First-principles data

CaGd2Zn6 [P6/mmm]
functional: DFT (PBEsol)
density of states N(E) averaged over approximately E_F ± 0.2 eV: 0.756 states/eV per atom
spin polarisation of the electronic states near the Fermi level: 0.41 %
largest on-site spin moment: 6.854 μ_B

NdBiSbO4Cl [I4/mmm]
functional: DFT (PBEsol)
volume: 16.2 Å3/atom